The (0001) surface plane of Bi3Nb2Sc3 in P63/mcm, no. 193 was studied in r²SCAN+rVV10, where its work function equals 3.55 eV.
Within r2SCAN, LuPtAs in P-6m2 is found to have a volume of 19.4 Å³/atom.
Bi6GdGe5SbTe14 in Cm, no. 8 was studied in HSE06, where its calculated band gap equals 1.20 eV.
Within r2SCAN, MoGeSi in Pnma, no. 62 is found to have a density of 7.32 g/cm³, a cohesive energy of 5.04 eV/atom and a states at Fermi level of 0.099 per eV per atom.